| compound | space group | system | functional | theoretical energy gap [eV] |
|---|---|---|---|---|
| LaAgInGa2 | #5 | - | HSE06 | 0.00 |
| RbCoF6 | R-3m | on the lattice of RbIrF6 | HSE06 | 2.63 |
| SO2 | #41 | at 2 gigapascals | HSE06+D3 | 4.09 |
| α-NaFeO2-type SrHfN2 | - | biaxial ε∥ = -2%, (0001) plane | HSEsol | 0.93 |
| LaAl2Sb | P4/mmm | - | HSE12s | 0.00 |
| Pt2Te3S | P-3m1 | - | HSE06+D3(BJ) | 0.00 |
| MgZrIrIn | F-43m | -1.5% biaxial strain in the (001) plane | HSE06 | 1.09 |
| Sn2Si7C | R3m | +1.5% biaxial strain in the (0001) plane | HSE06 | 0.00 |